Q: What does r2SCAN with HSE06 band edges give for a Pd atom occupying a Ti lattice site in rhombohedral BaTiO3 (remark: a charge may not be stable; a lower state may be missing; the carriers may be the host's own; a further charge may be stable)?
A: The lower limit of the stable charge states is -4 e.

Task: estimate the DFT-HSE06 result for a Re atom occupying a Zr lattice site in ZrO2 [Pca2_1] (remark: a further charge may be stable).
Answer: lower limit of the stable charge states -5 e

Task: estimate the r2SCAN+rVV10 with HSE06 band edges result for interstitial C in Bi3SbTe6 [R-3m] (an ordered alloy) (remark: a lower state may be missing; a further charge may be stable; this method missed its lab check).
Answer: lower limit of the stable charge states -2 e

Q: What does DFT-HSE06 give for Cd on Zr's site in HfZrO4 [P-1] (an ordered alloy) (remark: a further charge may be stable)?
A: The lower limit of the stable charge states is -2 e.